Calculated properties

## intermediate in the aqueous cleavage of the Ge-F bond of Ge(OH)3-F by F⁻, 3 further explicit waters, etchant at 1 mol/L, associative path; at this point: adduct
ωB97M-V/SMD//B3LYP-D4 results
Wiberg bond index (WBI) for the Ge-F bond to the departing group: 0.49
intrinsic atomic orbital partial charge on the central germanium atom: 1.80 e
IAO charge on the leaving F: -0.65 e